Computed values

gaseous HN3, name: hydrazoic acid / ωB97X-D3(BJ) / shortest N–N bond length: 1.120 Å / d_max(N–N bond): 1.237 Å / N–H bond length: 1.018 Å
OH/H2O-terminated GaN(0001) (3:1 ratio, all surface Ga atoms capped), band of the O-H stretch of hydrogen-bonded OH2 bonded to Ga (the 4th highest in wavenumber of 5 such; 2 modes per cell), cell area 1.0 nm² / r2SCAN+rVV10 (remark: not checked against measurements; the slab has an unscreened polarization field) / infrared band strength per cell for out-of-plane polarisation: 2.9 km/mol
the reaction CH3N(CH2)CHCHN(CH2)CH3* → CH3N(CH2)CHCHN(CH2)CH2* + H* on Ni-terminated δ-Ni2Si(100) (axes b < a < c) / RPBE//rev-vdW-DF2 / barrier height from the adsorbed reactant to the transition state: 1.22 eV
gas-phase reaction e + GeH3(CF3) → GeH2(CF3) + H⁺ + 2e / B2GP-PLYP-D3(BJ)//ωB97X-D3(BJ) (remark: not checked against measurements) / reaction threshold energy from thermochemistry at 0 K: 17.14 eV
4H-SiC(0001) slab whose top-layer Si atoms are each capped with a single H, etch step (*C)SiH3 + H(g) → *C• + SiH4(g) (H• breaking the last Si-C back bond, from the Si side; once the site has reacted with 2 H2), 0.98 nm² surface cell / r2SCAN+rVV10 (remark: not checked against measurements; may include the relief of strain in an etched pit; on the hexagonally stacked one of this polytype's two terraces; other bonds change too) / reaction energy from separated reactants to separated products: -2.11 eV / adsorbed product complex energy with respect to the isolated reactants: -2.36 eV / desorption energy E_des of the volatile product: 0.26 eV
amorphous Si:H at 10 at.% H concentration (cell composition H12Si108), reaction Si-Si + HF → Si-F + H-Si of one molecule with one Si-Si bond, at one 2.43 Å bond picked for a low product, with the attacked Si bonded to 4 Si, and the leaving Si to 4 Si at angles of 62°, 91° and 119° to the bond / r2SCAN+rVV10 (remark: barely checked against measurements; a learned potential made the glass; other bonds change too; some cells of the glass have a lower form; probably about 0.2 eV too low, to judge by coupled cluster on molecules; the highest of 2 saddles) / ΔE‡ (relative to the separated gas molecule and glass): 0.22 eV
a-InGaZnO4 (low density, 5.24 g/cc), O atom (bonded to 2 In and 1 Ga; 3.68 Å from the defect) at an O vacancy (charge +2; the missing O was bonded to 3 In and 1 Zn; nearest metals In at 2.4 Å, In at 2.6 Å, Zn at 2.8 Å, In at 3.2 Å and Zn at 3.3 Å) / DFT-r2SCAN (remark: such values missed their lab check; a learned potential made the glass; includes a lasting rearrangement of the glass) / C_Q(¹⁷O): 5.11 MHz / electric field gradient asymmetry parameter: 0.27
*PF2 → *PF + *F on the Co/Si-terminated CoSi(100) facet / optB88-vdW//rev-vdW-DF2 (remark: not checked against measurements) / energy of reaction with all species adsorbed separately: -0.45 eV
O-site Cl dopant in amorphous InGaZnO (In/Ga/Zn = 2/1/2), O site with Ga–O = 1.80 Å, Zn–O = 1.96 Å and In–O = 2.10 Å before defect formation / DD-PBE0 (remark: a learned potential made the glass; not checked against measurements; one site in one model) / ΔE for filling V_O with ½Cl2 (q = 0 → +1, EF = E_CBM, negative if favorable): -0.98 eV / ΔE for filling V_O with ½Cl2 (q = +2 → +1, EF = E_CBM, negative if favorable): -2.19 eV
otherwise H-covered Ge(110), reaction SiH2Cl2(g) → SiH2Cl* + Cl* (dissociative adsorption) at two bonded surface atoms (bare Ge and bare Ge), 1.36 nm² cell / r2SCAN+rVV10 (remark: not checked against measurements) / pre-reaction adsorption energy, negative when bound: -0.36 eV / reaction energy relative to the separated reactants: -1.58 eV
amorphous In-Ga oxide (In:Ga = 1:2), Ga atom (bonded to 5 O; 2.33 Å from the defect) at interstitial H (charge -1; as a hydroxyl; nearest metals Ga at 2.3 Å, Ga at 2.6 Å, Ga at 2.7 Å, In at 2.8 Å and Ga at 3.1 Å) / DFT-r2SCAN (remark: such values missed their lab check; a learned potential made the glass; metals trap two of the electrons, and in HSE06 such forms are almost never as stable as charge +1; includes a lasting rearrangement of the glass) / ⁷¹Ga quadrupole coupling C_Q (eQV_zz/h): 26.2 MHz / electric field gradient asymmetry parameter: 0.67
amorphous In-Ga-Zn oxide (In:Ga:Zn = 1:3:6), Zn atom (bonded to 4 O; 2.69 Å from the defect) at an O vacancy holding two H (charge +2; as one H on metal and a hydroxyl; the missing O was bonded to 1 In, 1 Ga and 2 Zn; nearest metals Ga at 1.9 Å, Zn at 2.0 Å, Zn at 2.2 Å, In at 3.1 Å and Ga at 3.5 Å) / LAK on r2SCAN geometries (remark: such values missed their lab check; a learned potential made the glass; the sign means little, as η is near 1) / ⁶⁷Zn quadrupolar coupling constant C_Q: -11.9 MHz
As substituting for Si at the coincidence interface of Si-terminated CoSi2(111) with two sheets of graphene, substituting on the most open Si site, one solute atom per 1.10 nm², matched at 3:7 surface cells, rotated by 10.9°, graphene strained by 0.1% and 0.1% / r2SCAN+rVV10 (remark: not checked against measurements; an idealized interface, with no sites tried inside the graphene) / segregation energy from substitutional solution in the CoSi2 bulk (negative when the solute is bound): -1.37 eV
AlEt3 adsorbed on bare Ir(111), adsorbed as the whole molecule, 0.98 per square nanometre / rev-vdW-DF2 (remark: partly dissociated, with a bond stretched by over 18%) / shortest interfacial Al-Ir bond, adsorbate Al to substrate Ir: 2.44 Å
wurtzite polymorph of ZnO, (0001) film, equibiaxial strain -1% (tensile positive) / r2SCAN+rVV10 (remark: not checked against measurements) / longitudinal bulk acoustic wave velocity along the c axis, open circuit: 6.70 km s⁻¹
TaN(001)/a-HfO2/TaN(001) stack with 4.8 extra O atoms per nm², Hf atom (bonded to 7 O at 2.02 to 2.49 Å; 2.4 Å from the defect's centre; 3.0 Å into the amorphous HfO2 from the electrode's outer plane) at an O vacancy (2.0 Å into the amorphous HfO2 from the electrode's outer plane) in a stack / r2SCAN ΔSCF (remark: atoms' shifts narrowly missed their lab check; one small model of the interface; the stack has a lower, rebuilt form; includes a wider rearrangement of the stack; atoms move off their sites; a lower structure may be missing; without the defect, a final state screened by an electron from the metal, up to 1 eV under the poorly screened one; a final state screened by an electron from the metal, up to 1 eV under the poorly screened one; the frozen core made Hf's shifts 21% too large in test molecules) / Hf 4f BE shift vs. the same atom without the defect: 0.10 eV
beta-Ga2O3, Li substituting for Ga, ground-state configuration in each charge state / DFT-r2SCAN (remark: the supercell may bias an open shell's anisotropy; not checked against measurements) / strain derivative of the defect formation energy, dE_f/dε, for biaxial tension in the (001) plane, q = -1, EF at the VBM: -21 meV/% / first derivative of the defect formation energy with respect to tensile strain, [100] uniaxial stress, q = -1, Fermi level pinned at the top of the valence band: -18 meV/%
gaseous nPrNH2, name: propylamine / CCSD(T)//ωB97X-D3(BJ) / vertical IE: 9.42 eV / AIE: 8.73 eV
gas-phase reaction SiCl3CH3 → SiCl2CH2 + HCl / ωB97M-V//PBE0-D3(BJ) (remark: this method missed its lab check on main-group barriers; the saddle lies below the separated products) / enthalpy of activation at 298 K for a single step: 343.5 kJ/mol
CuCl2(001) surface, reaction Cu(NH3)* + NH3(g) → Cu(NH3)2* at a top Cu atom (originally bonded to 4 Cl), 1.67 nm² surface cell / HSE06-D3(BJ)//r2SCAN+rVV10 (remark: not checked against measurements; a lower magnetic state may exist; a state may be metastable) / reaction energy of ligand uptake: -0.61 eV
vacancy-compensated Al-doped Pca2₁ ZrO2, Al on 6.25% of cation sites and vacancies on 1.56% of O sites, (001) thin film under -2% biaxial strain, one quasirandom Zr30Al2O63 supercell / DFT-r2SCAN (remark: not checked against measurements) / unit-cell dimension a: 5.171 Å / b-axis length: 4.953 Å / cell parameter c: 5.142 Å
diffusion of the interstitial H along the Σ5 (210)[001] symmetric tilt grain boundary in L12 Al3Sc / RPBE (remark: not checked against measurements) / defect segregation energy with respect to bulk Al3Sc (negative = bound): -0.45 eV
gaseous POCl3, name: phosphoryl chloride / ωB97M-V//ωB97X-D3(BJ) / Cl 3p weight in the excess-electron MO of the relaxed anion: 52 % / P 3s weight in the excess-electron MO of the relaxed anion: 24 % / P 3p weight in the excess-electron MO of the relaxed anion: 13 % / O 2p weight in the excess-electron MO of the relaxed anion: 6 % / r_rms of the extra electron's orbital in the relaxed anion: 2.2 Å
amorphous SiO2 surface bearing 4.1 OH groups per nm², reaction [C5H13O2Si]* + Mo(CO)6 → [C5H13O2Si]Mo(CO)5* + CO at a full inhibitor layer of trimethoxy(propyl)silane (bound by Si(nPr)(OMe)3 + H* → SiC5H13O2* + CH4O; 2.8 per nm²), 1.45 nm² supercell / rev-vdW-DF2//r2SCAN+rVV10 (remark: not checked against measurements; one patch of a glass that a learned potential made; the slab has a lower form) / ΔE‡ relative to the separated reactants: 1.27 eV / activation energy Ea referenced to the adsorbed state: 1.72 eV / reaction energy from the separated reactants to the adsorbed products: 0.96 eV / reaction energy from the separated reactants to the separated products: 0.96 eV